Simulation summary

At the r2SCAN level, CMnN2 (space group R-3m, rhombohedral) shows a maximum local moment m_max of 4.19 μ_B, a Js of 0.00 T and an energy of the lowest non-ferromagnetic order relative to the ferromagnetic state of -65 meV per magnetic atom.

At the r2SCAN level, K4Ge4TaNb3O20 (space group P21) shows a bulk modulus K of 66 GPa.

At the SCAN level, Ba4ScCrW2O12 (space group R-3m) shows a maximum local moment m_max of 2.17 μ_B, a Js of 0.04 T, an absolute DOS spin polarization at EF of 100 % and an energy of the lowest non-ferromagnetic order relative to the ferromagnetic state of 23 meV per magnetic atom.

When LiO3Ta (R3c) is measured, the electronic permittivity is 4.497 (single crystal, in the basal plane, 300 K, polarized infrared reflectivity). At the HSE06, on the structure from r²SCAN level, LiO3Ta (space group Pnna, orthorhombic) shows an ion-clamped dielectric constant from the HSE06 hybrid functional of 3.98.

At the r2SCAN level, S10Se14Te6W15 (space group P-6, hexagonal) shows a theoretical Kane parameter Ep for the transition across the lowest direct bandgap of 0.00 eV.

According to r2SCAN, the Cs2GeSn(1 0 2) surface (space group P-42c, tetragonal) (remark: perhaps lowered by a distortion) has a surface formation energy of 0.22 J/m2.

At the HSE06 with independent particles, at long wavelengths level, O4ScV (space group P2/c, monoclinic) (wavelength: 193) shows a static refractive index (HSE06, independent-particle approximation) of 2.33 and a HSE06 independent-particle birefringence in the long-wavelength limit of 0.202.

According to r²SCAN+U, KNaNi2O4 (space group P2_1/c, monoclinic) (remark: the magnetic order is undecided) has a magnetization M of 0.00 μ_B/atom.

At the Meep, on r²SCAN+rVV10 with the gap of HSE06 level, AsHgO3 (space group P-31m, trigonal) shows an ER of the wire-grid polarizer (WGP) at 193 nm of 14.0 dB and a wire-grid polarizer transmittance at 193 nm of 42 %.

At the r²SCAN+U+rVV10 level, Cl2SW (space group Cmcm, orthorhombic) shows a magnetization M of 0.00 μ_B/atom.

According to r²SCAN, without spin-orbit coupling, over all directions, LuBr3 (space group R-3c) has an average electron effective mass of 0.81 m0.

According to Meep, on r²SCAN, AsLaO (space group I4_1/amd, tetragonal) has a dense-line contrast of the mask of 96.8 % and a mask ΔBF between two pitches of 5.7 nm.